monoclinic Rb2Bi2Se3O9F2 [Cm]
functional: r²SCAN
elastic tensor component C44: 29.8 GPa
elastic tensor component C55: 17.7 GPa
elastic tensor component C66: 8.2 GPa
elastic tensor component C15: -2.8 GPa
elastic tensor component C25: 1.1 GPa
elastic tensor component C35: 10.5 GPa